intermetallic Zn₄NiAuGa₂ (space group P4/mmm, no. 123); DFT (PBEsol); density of states N(E) averaged over approximately EF ± 0.2 eV: 0.356 states/eV per atom
C8H6Cl4 (space group P-1); DFT-LDA; calculated bandgap energy: 3.13 eV
InSb3S2Te4 (space group Pm); HSE06+D3; calculated smallest valence-to-conduction band gap at the same k-point: 1.079 eV
L10 AuCu; HSE06 hybrid DFT (remark: doubtful: it relaxed to a cell whose proportions differ from the given one's by over 8%); calculated bandgap energy: 0.00 eV